KSnSb in P6_3mc, #186 / PET-OMAD-S (machine-learned potential) / C44 13.83 GPa / Poisson's ratio (Voigt–Reuss–Hill average) 0.259 / polycrystalline longitudinal sound velocity 2.990 km/s / transverse wave speed cT in a polycrystalline solid 1.705 km/s / elastic Debye temperature θD 171.5 K
Co2Zn2O2TeSe in P3m1, 1 + 1 superlattice / SevenNet-l3i5 (machine-learned potential) / C44 14.78 GPa
AgNi2In in P4/mmm, #123 / MACE-MPA-0 (machine-learned potential) / C44 85.16 GPa / highest Gamma-point phonon wavenumber of the calculated cell 195.0 cm⁻¹ / Poisson's ratio (Voigt–Reuss–Hill average) 0.341 / polycrystalline longitudinal sound velocity 4.303 km/s / transverse wave speed cT in a polycrystalline solid 2.114 km/s / elastic Debye temperature θD 288.0 K
wurtzite GaAs / GFN1-xTB (tight binding) / C44 22.58 GPa
HgZnTeSe in R3m, #160 / Stillinger-Weber (force field) / C44 20.04 GPa / highest Gamma-point phonon wavenumber of the calculated cell 305.9 cm⁻¹
BaSrZrSnO6 in P4/mmm, #123, superlattice with a 2 + 2 repeat / rigid-ion Morse (force field) / C44 82.52 GPa / Poisson's ratio (Voigt–Reuss–Hill average) 0.256 / polycrystalline longitudinal sound velocity 6.919 km/s / transverse wave speed cT in a polycrystalline solid 3.960 km/s / elastic Debye temperature θD 541.1 K
Pb2Sn2TeSSe2 in P4/mmm, #123, superlattice with a 1 + 1 repeat / rev-vdW-DF2 / C44 15.72 GPa / Poisson's ratio (Voigt–Reuss–Hill average) 0.259 / polycrystalline longitudinal sound velocity 3.496 km/s / transverse wave speed cT in a polycrystalline solid 1.994 km/s / elastic Debye temperature θD 211.8 K
CsLuScCAs in P4mm, #99, superlattice with a 1 + 1 repeat / PET-OMAD-S (machine-learned potential) / C44 1.87 GPa / Poisson's ratio (Voigt–Reuss–Hill average) 0.356
GaAlBiSb in P3m1, #156, superlattice with a 1 + 1 repeat / GGA-PBEsol / C44 19.79 GPa / highest Gamma-point phonon wavenumber of the calculated cell 309.2 cm⁻¹
CoNiGe4 in P4/mmm / PET-OMat-S (machine-learned potential) / C44 31.74 GPa / highest Gamma-point phonon wavenumber of the calculated cell 244.9 cm⁻¹
Hg2SeS in P3m1, #156 / MACE-MPA-0 (machine-learned potential) / C44 10.98 GPa / highest Gamma-point phonon wavenumber of the calculated cell 219.3 cm⁻¹
Co3Ag in P6_3/mmc, #194 / PET-OMat-S (machine-learned potential) / C44 57.47 GPa / highest Gamma-point phonon wavenumber of the calculated cell 243.8 cm⁻¹ / Poisson's ratio (Voigt–Reuss–Hill average) 0.386 / polycrystalline longitudinal sound velocity 4.566 km/s / transverse wave speed cT in a polycrystalline solid 1.968 km/s / elastic Debye temperature θD 283.5 K